Sn2GePb [#156], -3% uniaxial deformation along [0001] / PBEsol / DOS within ~0.2 eV of E_F 0.178 states/eV per atom / average v_F 3.934 10⁵ m/s / uniaxial stress (tension positive) -1.985 GPa
RbLaF4 [#166], (0001) biaxial strain, ε_∥ = +1.6%, ε_⊥ = 0 / optB88-vdW (remark: doubtful) / hole effective mass (harmonic mean over directions) 5.438 m_0
BaSrCdAs2 [#156] / HSE06+D3(BJ) / calculated E_g 0.32 eV
Cr3Fe3GaBi [#6], -1.5% uniaxial deformation along [100] / PBEsol (remark: doubtful) / volume 13.0 Å³ per atom